Simulation summary

crystal; symmetry; functional; bulk modulus [GPa]
tetragonal DyFe2Si2; No. 139; r2SCAN; 133
tetragonal La2TiRh4Sb3; No. 115; r2SCAN; 124
Nd4MgIr; F-43m; r2SCAN; 53
triclinic CuC3N3H4Br; No. 2; r²SCAN+rVV10; 25
monoclinic Zr3CoBi; No. 11; r2SCAN; 102
tetragonal SrCo4Si6; No. 121; r2SCAN; 151
orthorhombic ordered CaTe0.75Se0.25; No. 65; r²SCAN+rVV10; 44
tetragonal Ni6GeTe2; No. 107; r2SCAN; 123
V2N; Pbcn; r2SCAN; 284
monoclinic AsSF; No. 11; r²SCAN+rVV10; 20
CaRuIrSi2; I-4m2; r2SCAN; 138
hexagonal Ta2AlB; No. 194; r2SCAN; 181
Zr5AlSn3; P63/mcm; r2SCAN; 113
monoclinic CaGe3Se4; No. 6; r²SCAN+rVV10; 40
Bi2Sb3; Cm; r²SCAN+rVV10; 38
tetragonal HfNi12Al3; No. 123; r2SCAN; 201